DFT results

- NbVO4 (P2/c): r2SCAN+U root-mean-square displacement of Nb along one axis at 298 K 0.060 angstrom, root-mean-square displacement of V along one axis at 298 K 0.061 angstrom, root-mean-square displacement of O along one axis at 298 K 0.073 angstrom
- chalcopyrite magnesium silicon arsenide, electron carriers: r2SCAN+SOC thermoelectric power at 300 K and a carrier density of 1e+18 cm⁻³ -360 uV/K, thermoelectric power at 300 K and a carrier density of 1e+19 cm⁻³ -175 uV/K, thermoelectric power at 300 K and a carrier density of 1e+20 cm⁻³ -61 uV/K